Calculated properties

A hydroxyl's O at interstitial H (charge -1; with two electrons trapped on metals) in In$_{2}$O$_{3}$ in the amorphous phase was studied in HSE06 ΔSCF on r2SCAN geometries (remark: a learned potential made the glass; most sites may ionize in a larger cell; some sites aren't minima in HSE06; most sites include a lasting rearrangement of the glass; most sites are probably less stable than at charge +1), where its scatter (1σ) of the core-level O 1s binding-energy shift (over 35 sites) equals 0.39 eV.
Within LAK ΔSCF on r2SCAN geometries, a hydroxyl's O at interstitial H (charge -1; with two electrons trapped on metals) in amorphous gallium-zinc oxide (2:1 Ga:Zn) (remark: a learned potential made the glass; some sites may ionize in a larger cell; some sites aren't minima in HSE06; most sites include a lasting rearrangement of the glass) is found to have a scatter (1σ) of the core-level O 1s binding-energy shift (over 34 sites) of 0.51 eV.